Calculations on SrAu2O4 (110) covered by SrCaGe (100) with r2SCAN+rVV10 yield a work of separation of 3.42 J/m², a shortest distance across of 2.11 Å and an interface dipole of -2.84 eV.
With r2SCAN+rVV10, we obtain for Y2O3 (110) covered by In (101) a shortest distance across of 2.20 Å and an interface dipole of 1.81 eV.
With HSE06+SOC, we obtain for GaAs/In0.125Al0.1875Ga0.6875As0.75P0.25 on AlP0.8125Sb0.1875(110) an electron barrier from the first layer into the second of 0.136 eV, a hole barrier from the first layer into the second of 0.187 eV, a computed first layer's gap of 1.38 eV and a computed second layer's gap of 1.70 eV.
With r2SCAN+rVV10 with HSE06 band edges, we obtain for Pb (100)/cubic ZnS (110), lattice match 2 (remark: this method failed a lab check: a barrier's change between two metals on one substrate) an electron barrier of 1.33 eV and a hole barrier of 2.08 eV.
With HSE06+SOC, we obtain for the Hg0.5Zn0.25Cd0.25S0.1875Te0.8125/MgTe interface, pseudomorphic on MgTe(110) an electron barrier from the first layer into the second of 1.81 eV, a hole barrier from the first layer into the second of 0.874 eV, a computed first layer's gap of 0.323 eV and a computed second layer's gap of 3.01 eV.
With r2SCAN+rVV10, we obtain for Ba2HfS4 (001) covered by RbBr (100) a work of separation of 0.555 J/m², a shortest distance across of 3.17 Å and an interface dipole of -0.808 eV.
With r2SCAN+rVV10, we obtain for rhombohedral MoS2 (0001) covered by MoN (11-20) (remark: this method failed a lab check: work of separation) a work of separation of 1.35 J/m².
With r2SCAN+rVV10, we obtain for the La (001)–YF3 (111) interface (remark: this method failed a lab check: a work of adhesion's change between two substrates) a work of separation of 0.940 J/m², a work of adhesion (at most twice the metal's surface energy) of 0.940 J/m² and a contact angle of 83.2 degrees.
Calculations on antimony in copper at 900 K with r²SCAN yield a free energy of segregation to grain boundaries of -0.678 eV, a segregation energy at the deepest site of -1.09 eV and a volume added per dissolved atom of 11.6 Å³.
Calculations on Bi2Se3 (0001) covered by TaMoN (001) with r2SCAN+rVV10 (remark: this method failed a lab check: work of separation) yield a work of separation of 0.815 J/m².
Calculations on the (011) surface of Cu2SnTe3 [Imm2] with r2SCAN+rVV10 yield a surface energy of 0.5 J/m2.
Calculations on the HfSiO4 (101)/HfSe3 (001) interface with r2SCAN+rVV10 with HSE06 band edges yield a valence offset (film less substrate) of -1.23 eV and a conduction offset (film less substrate) of 5.23 eV.
Calculations on P-4m2 AlInP2(100) [zincblende (110)] on I-42d CuInS2(110) with r2SCAN+rVV10 yield a work of separation of 1.79 J/m², a shortest distance across of 2.24 Å and an interface dipole of 0.110 eV.
With r2SCAN+rVV10, we obtain for AgBr (100) covered by As2Te3 (100) a work of separation of 0.351 J/m², a shortest distance across of 2.76 Å and an interface dipole of -0.713 eV.
With dielectric-dependent PBE0, we obtain for a film of a-Hf0.7Sc0.3O1.13N0.48 on GaN (remark: a learned potential made the glass) a computed insulator gap of 4.19 eV.
With r2SCAN+rVV10, we obtain for P-3c1 Mg4Nb2O9(0001) on Fm-3m Na2Te(111) a work of separation of 1.30 J/m², a shortest distance across of 2.40 Å and an interface dipole of -0.208 eV.
With r2SCAN+rVV10, we obtain for ilmenite-type CaSnO3 (01-12) covered by Ag (100), lattice match 2 a shortest distance across of 2.32 Å and an interface dipole of 0.595 eV.
Calculations on CaIn2P2 (0001) covered by WC (10-10) with r2SCAN+rVV10 (remark: this method failed a lab check: work of separation) yield a work of separation of 2.39 J/m².
Calculations on ErAs (100)/Sb2Se3 (101), lattice match 3 with r2SCAN+rVV10 with HSE06 band edges (remark: this method failed a lab check: a barrier's change between two metals on one substrate; 4f levels left out) yield an electron barrier of 0.0428 eV and a hole barrier of 1.30 eV.
With r2SCAN+rVV10 with HSE06 band edges, we obtain for R-3m RbLuS2(0001) on Pm-3m BaSnO3(100), fit 2 a valence offset (film less substrate) of 2.17 eV and a conduction offset (film less substrate) of 2.81 eV.
With r2SCAN+rVV10, we obtain for tetragonal ZrO2 (001) covered by Hf3Si2 (100) a shortest distance across of 1.99 Å and an interface dipole of -0.189 eV.
Calculations on 1L-GeSe/1L-ZrS3 with r2SCAN+rVV10 with HSE06 band edges (remark: unreliable, as it has next to no gap; this method failed a lab check: barrier for holes) yield a hole barrier from the lower sheet into the upper of -1.61 eV.
With r2SCAN+rVV10 with HSE06 band edges, we obtain for the BaMg2As2 (0001)/CaZn2P2 (0001) interface a valence offset (film less substrate) of -0.406 eV and a conduction offset (film less substrate) of -0.329 eV.
Calculations on a K/InAlP2 (110) Schottky junction with r²SCAN yield an interface energy of -0.0544 J/m².